crystal & symmetry & case & method & result \\
\hline
Rh$_{2}$NiYSi$_{2}$ & Imma, #74 & - & r2SCAN & electrical resistivity due to phonon scattering at room temperature in the direction of highest conductivity (r²SCAN plus any spin-orbit coupling correction) 20.15 uOhm cm \\
Zr$_{8}$ON$_{4}$ & P$\bar{4}$m2, #115 & spin-orbit: if heavy & r2SCAN & electrical resistivity due to phonon scattering at room temperature in the direction of highest conductivity (r²SCAN plus any spin-orbit coupling correction) 60.15 uOhm cm; r2SCAN electrical resistivity anisotropy ratio (max/min, including any SOC correction) 1.70; electrical resistivity due to phonon scattering at 77 K in the Ziman approximation, using r2SCAN with any correction for spin-orbit interaction 10.44 uOhm cm; temperature coefficient of the phonon-limited resistivity at room temperature (r2SCAN, with any spin-orbit correction) 0.403 % per K; r2SCAN Drude scattering time τ of electrons at room temperature, including any SOC correction 5.7 fs; Drude plasma frequency from r2SCAN, SOC-corrected where applicable 3.21 eV \\
YSi$_{3}$ & I4/mmm, #139 & - & r2SCAN & electrical resistivity due to phonon scattering at room temperature in the direction of highest conductivity (r²SCAN plus any spin-orbit coupling correction) 35.40 uOhm cm \\
Nb$_{2}$Zr$_{3}$Si$_{3}$ & P6$_{3}$/mcm, #193 & - & r2SCAN & electrical resistivity due to phonon scattering at room temperature in the direction of highest conductivity (r²SCAN plus any spin-orbit coupling correction) 35.86 uOhm cm \\
Mo$_{3}$Nb & Fm$\bar{3}$m, #225 & - & r2SCAN & electrical resistivity due to phonon scattering at room temperature in the direction of highest conductivity (r²SCAN plus any spin-orbit coupling correction) 5.71 uOhm cm \\
Er$_2$CuSe & Cmcm, #63 & - & r2SCAN & electrical resistivity due to phonon scattering at room temperature in the direction of highest conductivity (r²SCAN plus any spin-orbit coupling correction) 31.03 uOhm cm \\
GaCdLa & C2/m, #12 & - & r2SCAN & electrical resistivity due to phonon scattering at room temperature in the direction of highest conductivity (r²SCAN plus any spin-orbit coupling correction) 63.53 uOhm cm \\
MnP-type molybdenum monoarsenide & Pnma, #62 & - & r2SCAN & electrical resistivity due to phonon scattering at room temperature in the direction of highest conductivity (r²SCAN plus any spin-orbit coupling correction) 46.58 uOhm cm \\
Sc$_{2}$N & R$\bar{3}$m, #166 & - & r2SCAN & electrical resistivity due to phonon scattering at room temperature in the direction of highest conductivity (r²SCAN plus any spin-orbit coupling correction) 24.06 uOhm cm \\
Ag$_{3}$CaBa & Cmcm, #63 & - & r2SCAN & electrical resistivity due to phonon scattering at room temperature in the direction of highest conductivity (r²SCAN plus any spin-orbit coupling correction) 13.89 uOhm cm \\
Y2AsS & R-3m & - & r2SCAN & electrical resistivity due to phonon scattering at room temperature in the direction of highest conductivity (r²SCAN plus any spin-orbit coupling correction) 16.05 uOhm cm \\
In$_{2}$RbAs$_{2}$ & P6$_{3}$/mmc, #194 & spin-orbit: if heavy & r2SCAN & electrical resistivity due to phonon scattering at room temperature in the direction of highest conductivity (r²SCAN plus any spin-orbit coupling correction) 52.49 uOhm cm; r2SCAN electrical resistivity anisotropy ratio (max/min, including any SOC correction) 9.96; electrical resistivity due to phonon scattering at 77 K in the Ziman approximation, using r2SCAN with any correction for spin-orbit interaction 14.47 uOhm cm; temperature coefficient of the phonon-limited resistivity at room temperature (r2SCAN, with any spin-orbit correction) 0.349 % per K; r2SCAN Drude scattering time τ of electrons at room temperature, including any SOC correction 15.6 fs; Drude plasma frequency from r2SCAN, SOC-corrected where applicable 2.05 eV \\